Calculated properties

Calculations on gaseous TiO (name: titanium monoxide) with r2SCAN-D4//ωB97X-D3(BJ) yield an AEA of 0.93 eV.
With RPBE, we obtain for a single Ga adatom on Co(0001) (remark: the same calculation in r2SCAN+rVV10 missed its lab check on metal adatoms) an energy change on adsorbing an isolated atom on the surface (negative if bound) of -2.646 eV.
Calculations on grain-boundary diffusion of S in the fcc Cu Σ5 (001) twist boundary with r2SCAN (remark: this method missed its lab check; may depend on the cell's width) yield a S_Cu–V_Cu pair migration barrier along [310] of 0.65 eV, a migration energy of the S interstitial or interstitialcy along [310] of 0.48 eV and a migration energy of the S interstitial or interstitialcy along [-130] of 0.48 eV.
Calculations on a shorted capacitor of tetragonal (P4mm) BaTiO3 (001) on SrO-ended SrRuO3(001) and under TiN(001) (17 cation planes thick, ending in TiO2, cubic perovskite SrRuO3 and rock-salt TiN strained to fit the film, abrupt single-domain model, polarized away from the top interface, reached by spontaneous reversal from the opposite polarity, planes counted from the interface that the polarization points away from) with r2SCAN+rVV10 (remark: not checked against measurements; the top electrode is strained by up to 6.1%) yield an out-of-plane polar shift between the cation and anion sublattices at cation layer 13 of 0.15 angstrom, an out-of-plane polar shift between the cation and anion sublattices at cation layer 14 of 0.13 angstrom, an out-of-plane polar shift between the cation and anion sublattices at cation layer 15 of 0.14 angstrom, an out-of-plane polar shift between the cation and anion sublattices at cation layer 16 of 0.14 angstrom and an out-of-plane polar shift between the cation and anion sublattices at cation layer 17 of 0.11 angstrom.
With r2SCAN, we obtain for Ge_i at the core of the undissociated 60° dislocation in elemental silicon [Fd-3m] (Burgers vector 1/2⟨110⟩, line along ⟨110⟩, glide plane (111), core structure: glide set, with a 5/7 ring and its core atoms paired along the line, one defect per 15.4 Å of line) (remark: not checked against measurements) a Fermi level above the bulk VBM at which the defect in the bulk changes between charge states +2 and 0 of 0.42 eV.
With r2SCAN on HSE06 geometries, we obtain for Ga at the Hf position complexed with La at the Zr position in hafnium zirconate [Pc] (polar orthorhombic phase, Hf and Zr in alternate (001) planes, charge -1, spin 1/2, about C1 symmetry, nucleus: O with 1 Hf at 2.12 Å, 1 O at 2.13 Å and 2 Zr at 2.15 to 2.19 Å, with the most spin) (remark: this charge is never the stable one) a ¹⁷O quadrupolar coupling constant C_Q of -6.85 MHz and a net unpaired spin inside the atomic Voronoi polyhedron of 0.478 electrons.
Calculations on surface decomposition of MoO2(acac)2* to MoO(acac)2* + O* on Mo(110) bearing 24.0 B adatoms per nm² (1.75 nm² cell, acac: acetylacetonate) with optB88-vdW//rev-vdW-DF2 (remark: the same calculation in rev-vdW-DF2 missed its lab check on clean surfaces' barriers; the barrier may be too high, as the path starts above the reactants' lowest state; the search may have missed a lower arrangement of the layer; it binds differently on the clean surface) yield a difference in gas-referenced transition-state energy between the covered and clean surfaces (covered − clean) of 4.02 eV.
Calculations on an unsupported (0001)-oriented slab of 6 cation layers from the P-3m1 hexagonal polymorph of La2O3 (indexed on a 3.9 × 3.9 × 6.1 Å cell, 2×2 cell, bare, doped with 1 Y for La per 53 Å² cell, dopants in the middle layers) with r2SCAN+rVV10 (remark: not checked against measurements) yield a mean effective coordination number (ECoN) of Y of 5.8, a mean distance from Y to its bonded neighbours of 2.342 angstrom, an average net Bader charge per Y atom of 2.20 e and a change in bond vectors far from the dopant atoms (mean) of 0.03 angstrom.
With PBE0-D3(BJ)/SMD//B3LYP-D4, we obtain for the cleavage of the Si–O bond by aqueous HF2⁻ in the SiF3-OSiH3 cluster model of SiO2 (4 further explicit waters, etchant at 1 mol/L, an alternative to the lowest path found, associative path) (remark: this method missed its lab check) a Gibbs energy of activation at 25 °C taken as the largest increase from the reactants or any preceding minimum of 31.2 kJ mol⁻¹.
With PBEsol on r2SCAN geometries, we obtain for the model's 5 O atoms bonded to two Zr in the amorphous ZrO2 in a stack of metal-insulator-metal structure with Pt(111) electrodes and an amorphous ZrO2 dielectric (remark: atoms' shifts narrowly missed their lab check; one small model of the interface; the shift's zero is unsure by a few tenths of an eV) an average O 1s binding energy shift without final-state screening, with zero at the mean line in amorphous ZrO2 at a distance of 3 to 5.5 Å from the metal of -0.55 eV, a minimum initial-state ΔE_B(O 1s) relative to the mean E_B at 3–5.5 Å from the metal in amorphous ZrO2 of -0.86 eV and an O 1s ΔBE (initial state, max) vs. the a-ZrO2 average at 3–5.5 Å from the metal of -0.33 eV.
With CCSD(T)//ωB97X-D3(BJ), we obtain for Pt(CO)3⁻ formation from gaseous Pt(CO)3(NH3) by electron-induced dipolar dissociation with loss of NH3⁺ (remark: not checked against measurements) a thermochemical threshold at 0 K of 9.10 eV.
With PBEsol on HSE06 geometries, we obtain for Si at the Al position complexed with Zn at the Al position in sapphire (aluminum(III) oxide) (charge -1, spin 1/2, about C1 symmetry, nucleus: O with 3 Al at 1.79 to 1.91 Å, 2.36 Å from the atom with the most spin) (remark: this charge is never the stable one) a ¹⁷O Fermi contact term of -105 MHz, an electron–nuclear dipolar coupling constant T for ¹⁷O (A∥ = A_iso + 2T) of -12.3 MHz, a ¹⁷O quadrupolar coupling constant C_Q of 2.23 MHz and a net unpaired spin inside the atomic Voronoi polyhedron of 0.095 electrons.
With ωB97M-V//ωB97X-D3(BJ), we obtain for the gas-phase dissociative electron attachment e⁻ + Nb(tBu)Cl4 → Nb(tBu)Cl3⁻ (rearranged) + Cl (remark: not checked against measurements) a thermochemical threshold at 0 K of 0.73 eV.
With ωB97M-V/SMD//B3LYP-D4 with 12 explicit outer waters plus a DLPNO-CCSD(T) correction found without them, we obtain for the complexation reaction [B(C2H4NO2)(OH)2] + C2H5NO2 → [B(C2H4NO2)(C2H5NO2)(OH)2] in water (ligand, in any protonation state: glycinate) (remark: not checked against measurements, and ωB97M-V/SMD's mean absolute error on binding constants is 2.5 log units) a decadic logarithm of K_eq at 25 °C of -2.2.
Calculations on the TiN/o-HfO2/TiN stack in short circuit ((001)-oriented Pca2_1 film, Ti-terminated (111) electrodes) (8 cation planes thick, rock-salt TiN strained to fit the film, abrupt single-domain model, polarization counted from cubic fluorite, with 1/2 O removed and 1/2 F added for each outermost cation at its top interface, polarized away from the top interface) with r2SCAN+rVV10 (remark: not checked against measurements) yield a ΔΦ_Bn (top interface, vs. stoichiometric interface) of 0.19 eV.
Calculations on the reaction of HF with GeH2(OH)–SeGeH3 (model compound for GeSe) that cleaves the Ge–Se linkage in aqueous solution (3 further explicit waters, etchant at 1 mol/L, associative path) with r2SCAN-D4/SMD//B3LYP-D4 (remark: this method missed its lab check; the change with temperature is unreliable) yield a log10 of the per-bond transition state theory rate in s⁻¹ at 80 °C in 1 M etchant of 2.4.
With ωB97M-V//ωB97X-D3(BJ), we obtain for the product complex of the gas-phase protolysis WH2Cp2 + HBr → WH2CpBr + CpH (singlet) (remark: not checked against measurements) an enthalpy relative to the separated reactants at 298 K of -15.7 kJ mol⁻¹.
Calculations on an O atom (bonded to 3 In; 3.00 Å from the defect) at an O vacancy (charge 0; the missing O was bonded to 3 In; nearest metals In at 1.8 Å, In at 2.0 Å, In at 2.6 Å, In at 3.5 Å and In at 3.8 Å) in In2O3 in the amorphous phase with r2SCAN (remark: such values missed their lab check; a learned potential made the glass; the structure isn't a minimum in HSE06) yield a C_Q (e²qQ/h) of ¹⁷O of 5.52 MHz and an electric field gradient asymmetry parameter of 0.40.
With LAK on r2SCAN geometries, we obtain for an In atom (bonded to 4 O at 2.01 to 2.15 Å) in amorphous InZnO_x (In/Zn = 1/1) (defect-free, quenched sample 7) (remark: such values missed their lab check, which had only other elements; a learned potential made the glass) a ¹¹⁵In nuclear quadrupole coupling constant (C_Q) of 286 MHz.
Calculations on the reaction Ir(hfac)(CO)2* + H* → Ir(CO)2* + Hhfac* on Ir(211) precovered with 5.5 H per nm² (1.82 nm² cell, Hhfac: hexafluoroacetylacetone (enol), hfac: hexafluoroacetylacetonate) with harmonic transition-state theory on r2SCAN+rVV10//rev-vdW-DF2 (remark: the same calculation in rev-vdW-DF2 missed its lab check on clean surfaces' barriers; may be too fast, as any rise to the separated fragments isn't counted) yield a lg(k_f/s⁻¹) at 200 °C, site-normalised, unit coverages of 3.8, a lg(k_f/s⁻¹) at 300 °C, site-normalised, unit coverages of 5.5 and a lg(k_f/s⁻¹) at 400 °C, site-normalised, unit coverages of 6.6.
With r2SCAN ΔSCF on r2SCAN+rVV10 geometries, we obtain for an N atom (in C2H6N; bonded to 2 C, and to Ga of the surface) of reacted SiH(NMe2)3 (split into C4H12N2Si (on Ga and O), H (on Ga) and C2H6N (on Ga)) on adsorbate-free β-Ga2O3(010) (coverage 0.73 per nm²) (remark: its lab check passed, but had no case like this; the surface is metastable, as it has a lower form; other products may be lower) a N 1s core-level binding energy (CLBE, from the surface's pre-adsorption vacuum level, aligned to one measured peak) of 403.60 eV.
Calculations on polar o-ZrO2 with 6.25% of the cations replaced by Lu and 1.56% of the O sites left vacant as compensation (clamped to the polar phase's (001) plane at -2% biaxial strain, in its own lowest orientation, one quasi-random Zr30Lu2O63 cell) with r2SCAN+rVV10 (remark: not checked against measurements) yield a min(a_pc, b_pc, c_pc) of 4.970 angstrom, a pseudocubic lattice parameter b_pc, with a_pc ≤ b_pc ≤ c_pc of 5.169 angstrom and a longest edge of the pseudocubic cell of 5.298 angstrom.
Calculations on an N vacancy with added Cl near the SiO2–Si3N4 interface (1.1 Å into the amorphous SiO2 from interface 1) with HISS (remark: one site in one model; the defect moves or rebonds away from this site; its rebonding leaves an atom further out short of a bond; not checked against measurements) yield a passivation reaction energy referenced to Cl2 molecules, with the Fermi level at mid-gap of amorphous Si3N4 (negative = exothermic) of 0.44 eV and a passivation reaction energy with HCl as source and 1/2 H2 as by-product, E_F at mid-gap of amorphous Si3N4 (negative if exothermic) of 1.45 eV.
With r2SCAN+rVV10, we obtain for the etch step (*Ge)GeH3 → *GeH + GeH2(g) (GeH2 leaving; once the site has reacted with 2 H2) on H-terminated Ge(110) (one H per surface Ge atom) (1.36 nm² cell) (remark: this method missed its lab check on desorption; may include the relief of strain in an etched pit) a reaction energy (products separated) of 1.67 eV.